## α-cristobalite SiO2(101) with 4.9 Si-H per nm², etch step (*O)3SiH + HF(g) + HF(g) → (*O)2SiHF + *OH + HF(g) (HF breaking the Si-O back bond, with a second HF as the proton's relay), 1.63 nm² surface cell
RPBE//r²SCAN+rVV10 results
remark: not checked against measurements
co-adsorption energy of both molecules before reaction (negative if bound): -0.26 eV
reaction energy (from the separated reactants to the separated products): 0.51 eV
reaction energy (from the separated reactants to the separated products, at the best site found): -0.11 eV
reaction energy (from the separated reactants to the adsorbed products, before desorption): 0.36 eV